Calculated properties

## β-Si3N4(0001), surface coverage 6.0 NH2 nm⁻² and 6.0 NH nm⁻², reaction N-BCl2* + N2H4 → N-BCl(NHNH2)* + HCl (co-reactant's ligand exchange; following N-H* + BCl3 → N-BCl2* + HCl; the grafted B is bonded to one NH of the surface), 1.50 nm² cell
transition-state theory on ωB97M-V//r²SCAN+rVV10 results
remark: r2SCAN+rVV10 missed its lab check on barriers; the products lie above the transition state
decadic logarithm of the rate per available site in 1/s, from the gas phase over the barrier, at 1 Torr and 200 °C: 5.0
decadic logarithm of the rate per available site in 1/s, from the gas phase over the barrier, at 1 Torr and 300 °C: 4.2
decadic logarithm of the rate per available site in 1/s, from the gas phase over the barrier, at 1 Torr and 400 °C: 3.6
common logarithm of the rate constant in s⁻¹ for the adsorbed reactant to cross the barrier at 100 °C: 5.1
common logarithm of the rate constant in s⁻¹ for the adsorbed reactant to cross the barrier at 200 °C: 6.8
common logarithm of the rate constant in s⁻¹ for the adsorbed reactant to cross the barrier at 300 °C: 7.9

## otherwise H-terminated Si(111), reaction SiHCl3(g) → SiCl3* + H* (dissociative adsorption) at two neighbouring top atoms (bare Si and bare Si), 1.15 nm² cell
transition-state theory on r²SCAN+rVV10 results
remark: this method missed its lab check on barriers
decadic logarithm of the rate per available site in 1/s, from the gas phase over the barrier, at 1 Torr and 400 °C: 2.4
decadic logarithm of the rate per available site in 1/s, from the gas phase over the barrier, at 1 Torr and 600 °C: 2.4
decadic logarithm of the rate per available site in 1/s, from the gas phase over the barrier, at 1 Torr and 800 °C: 2.4
decadic logarithm of the rate per available site in 1/s, from the gas phase over the barrier, at 1 Torr and 1000 °C: 2.4
common logarithm of the rate constant in s⁻¹ for the adsorbed reactant to cross the barrier at 400 °C: 11.1
common logarithm of the rate constant in s⁻¹ for the adsorbed reactant to cross the barrier at 600 °C: 11.4

## Ge(001)-(2×1):H, reaction PH3(g) + H* → PH2* + H2(g) (exchange with a surface group; the two bonds swap partners) at a surface Sn atom next to Ge, 2.56 nm² cell
transition-state theory on ωB97M-V//r²SCAN+rVV10 with a CCSD(T) cluster correction results
remark: not checked against measurements
decadic logarithm of the rate per available site in 1/s, from the gas phase over the barrier, at 1 Torr and 300 °C: -13.4
decadic logarithm of the rate per available site in 1/s, from the gas phase over the barrier, at 1 Torr and 400 °C: -10.9
decadic logarithm of the rate per available site in 1/s, from the gas phase over the barrier, at 1 Torr and 500 °C: -9.1
common logarithm of the rate constant in s⁻¹ for the adsorbed reactant to cross the barrier at 300 °C: -6.1
common logarithm of the rate constant in s⁻¹ for the adsorbed reactant to cross the barrier at 400 °C: -3.4

## hydroxylated m-ZrO2(-111), OH_br density = 4.5 nm⁻² (br = bridging), reaction O-Zr(NMe2)3* + O3 → O-Zr(NMe2)2(NMeCH2-OOOH)* (oxidant's insertion; following O-H* + Zr(NMe2)4 → O-Zr(NMe2)3* + HNMe2; the grafted Zr is bonded to two O of the surface), 1.33 nm² cell
transition-state theory on RPBE//r²SCAN+rVV10 results
remark: not checked against measurements; a higher saddle may lie on the way; a lower path may exist; one determinant describes ozone poorly
decadic logarithm of the rate per available site in 1/s, from the gas phase over the barrier, at 1 Torr and 300 °C: 3.6
decadic logarithm of the rate per available site in 1/s, from the gas phase over the barrier, at 1 Torr and 400 °C: 3.4

## α-cristobalite SiO2(101) with 4.9 single silanols per nm², reaction Hf-O-H* + InMe3 → Hf-O-InMe2* + CH4 (next cycle's ligand exchange; following O-H* + HfCl4 → O-HfCl3* + HCl and then O-HfCl3* + H2O → O-HfCl2(OH)* + HCl and then O-HfCl2(OH)* + H2O → O-HfCl(OH)2* + HCl and then O-HfCl(OH)2* + H2O → O-Hf(OH)3* + HCl; the grafted Hf is bonded to one O and one OH of the surface), 1.63 nm² cell
transition-state theory on rev-vdW-DF2//r²SCAN+rVV10 results
remark: r2SCAN+rVV10 missed its lab check on barriers
decadic logarithm of the rate per available site in 1/s, from the gas phase over the barrier, at 1 Torr and 100 °C: 1.4
decadic logarithm of the rate per available site in 1/s, from the gas phase over the barrier, at 1 Torr and 200 °C: 0.9
decadic logarithm of the rate per available site in 1/s, from the gas phase over the barrier, at 1 Torr and 300 °C: 0.7
decadic logarithm of the rate per available site in 1/s, from the gas phase over the barrier, at 1 Torr and 400 °C: 0.5
common logarithm of the rate constant in s⁻¹ for the adsorbed reactant to cross the barrier at 100 °C: 5.8
common logarithm of the rate constant in s⁻¹ for the adsorbed reactant to cross the barrier at 200 °C: 7.2

## clean TiN(100), reaction SiH4 → SiH3* + H* (dissociative adsorption), 1.16 nm² cell
transition-state theory on RPBE//r²SCAN+rVV10 results
remark: r2SCAN+rVV10 missed its lab check on barriers; its electronic state is in doubt
decadic logarithm of the rate per available site in 1/s, from the gas phase over the barrier, at 1 Torr and 100 °C: -9.6
decadic logarithm of the rate per available site in 1/s, from the gas phase over the barrier, at 1 Torr and 200 °C: -7.0
decadic logarithm of the rate per available site in 1/s, from the gas phase over the barrier, at 1 Torr and 300 °C: -5.2
decadic logarithm of the rate per available site in 1/s, from the gas phase over the barrier, at 1 Torr and 400 °C: -4.0

## 2×1-reconstructed clean Si(001), reaction AsH3(g) → AsH2* + H* (dissociative adsorption) at the two atoms of one dimer (bare Ge and bare Ge), 2.36 nm² cell
transition-state theory on HSE06-D3(BJ)//r²SCAN+rVV10 results
remark: r2SCAN+rVV10 missed its lab check on barriers
decadic logarithm of the rate per available site in 1/s, from the gas phase over the barrier, at 1 Torr and 400 °C: 3.9
decadic logarithm of the rate per available site in 1/s, from the gas phase over the barrier, at 1 Torr and 600 °C: 3.6
decadic logarithm of the rate per available site in 1/s, from the gas phase over the barrier, at 1 Torr and 800 °C: 3.5
decadic logarithm of the rate per available site in 1/s, from the gas phase over the barrier, at 1 Torr and 1000 °C: 3.4

## H-terminated Ge(100)-(2×1) with one H per dimer atom, reaction Ge-H* + BCl3 → Ge-BCl2* + HCl (ligand exchange on a hydrogen-ended surface), 1.28 nm² cell
transition-state theory on HSE06-D3(BJ)//r²SCAN+rVV10 results
remark: not checked against measurements
decadic logarithm of the rate per available site in 1/s, from the gas phase over the barrier, at 1 Torr and 100 °C: -11.3
decadic logarithm of the rate per available site in 1/s, from the gas phase over the barrier, at 1 Torr and 200 °C: -8.5
decadic logarithm of the rate per available site in 1/s, from the gas phase over the barrier, at 1 Torr and 300 °C: -6.6
decadic logarithm of the rate per available site in 1/s, from the gas phase over the barrier, at 1 Torr and 400 °C: -5.2
common logarithm of the rate constant in s⁻¹ for the adsorbed reactant to cross the barrier at 100 °C: -5.0
common logarithm of the rate constant in s⁻¹ for the adsorbed reactant to cross the barrier at 200 °C: -1.1